Calculated properties

compound & case & functional & remark & free-surface segregation energy from a substitutional site in bulk Al (negative if bound) (solute at its most stable site on either fracture surface) [eV] \\
\hline
titanium at the Σ5 (310)[001] symmetric tilt grain boundary in fcc aluminum & 1.01 nm² per solute atom & r²SCAN & not checked against measurements; may depend on the cell's size & -0.03 \\